DFT results

When a neutral Cr vacancy (next to 4 Cr and 4 V) in VCr5 (Cmmm) (24-atom cell) is calculated with r2SCAN, the density of states within about 0.4 eV of the Fermi energy is 0.677 states/eV per atom.
When a Mo-for-W substitution in WTaSe₄ (P6̄m2) (1 in 4) is calculated with rev-vdW-DF2, the density of states within about 0.4 eV of the Fermi energy is 0.391 states/eV per atom.